* amorphous In-Ga-Zn-O (In:Ga:Zn = 1:4:1), Ga atom (bonded to 4 O at 1.82 to 1.86 Å) (the 2nd highest in coupling of 3 such), defect-free, melt-quenched sample 3: r²SCAN with semicore states (remark: such values missed their lab check; a learned potential made the glass) quadrupole coupling C_Q of ⁷¹Ga 17.6 MHz
* amorphous Ga-Zn-O with Ga:Zn = 5:1, Ga atom (bonded to 5 O; to 6 O without the defect; 3.87 Å from the defect) at an O vacancy holding two H (charge +2; as one H on metal and a hydroxyl; the missing O was bonded to 3 Ga; nearest metals Ga at 1.8 Å, Ga at 1.8 Å, Ga at 2.5 Å, Ga at 3.3 Å and Ga at 3.4 Å): HSE06 on r²SCAN geometries (remark: such values missed their lab check; a learned potential made the glass) quadrupole coupling C_Q of ⁷¹Ga 26.3 MHz
* amorphous In-Ga-Zn-O (In:Ga:Zn = 2:1:1), Ga atom (bonded to 5 O; 2.83 Å from the defect) at an O vacancy holding one H (charge -1; as H on metal; the missing O was bonded to 3 In and 1 Zn; nearest metals Zn at 1.7 Å, In at 1.9 Å, In at 2.0 Å, In at 2.4 Å and Ga at 3.7 Å): LAK on r²SCAN geometries (remark: such values missed their lab check; a learned potential made the glass; it may ionize in a larger cell; metals trap two of the electrons, and in HSE06 such forms are almost never as stable as charge +1) quadrupole coupling C_Q of ⁷¹Ga -11.2 MHz
* amorphous In-Ga-Zn-O (In:Ga:Zn = 2:3:1), Ga atom (bonded to 5 O; 3.75 Å from the defect) at an O vacancy (charge +2; the missing O was bonded to 1 In and 2 Ga; nearest metals In at 2.0 Å, Ga at 2.3 Å, Ga at 2.5 Å, Ga at 3.5 Å and Ga at 3.7 Å): HSE06 on r²SCAN geometries (remark: such values missed their lab check; a learned potential made the glass; includes a lasting rearrangement of the glass) quadrupole coupling C_Q of ⁷¹Ga 30.1 MHz